First-principles data

Compound  System  Functional  Remark  Result
a regular Hf-O bond near the interface of orthorhombic HfO2(100) on amorphous SiO2  0.6 Å into the orthorhombic HfO2 from interface 1, total charge 0, reaction: Hf-O + H2O → Hf-OH + H-O  r2SCAN+rVV10 + transition-state theory with a kT/h prefactor  one path at one site in one model; a route with other bond changes is lower; not checked against measurements  log10 kf (kf in s⁻¹, ZPE-corrected) at 125 °C 0.0; log10 kf (kf in s⁻¹, ZPE-corrected) at 400 °C 5.5; log10 of the ZPE-corrected reverse rate constant in s⁻¹ at 125 °C 3.7; log10 of the ZPE-corrected reverse rate constant in s⁻¹ at 400 °C 7.7
gas-phase dissociative electron attachment e⁻ + La(NH2)(NMe2)2 → La(NH2)(NMe2) + NMe2⁻  -  r2SCAN-D4//ωB97X-D3(BJ)  not checked against measurements  thermodynamic energy threshold E_thr at 0 K 2.83 eV